When an O atom (bonded to 4 In at 2.15 to 2.30 Å) in amorphous In-Zn-O with In:Zn = 1:2 (quenched, defect-free, sample ID 4) is calculated with LAK on r2SCAN geometries (remark: such values missed their lab check; a learned potential made the glass; the sign means little, as η is near 1), the quadrupole coupling C_Q of ¹⁷O is -1.90 MHz.